Calculated properties

Within r2SCAN, Si–Y–O–N glass (22.4 at.% Si, 14.9 at.% Y, 53.9 at.% O and 8.8 at.% N) (remark: a learned potential made the glass) is found to have a formation energy per atom (ΔE_f) of -2.978 eV/atom.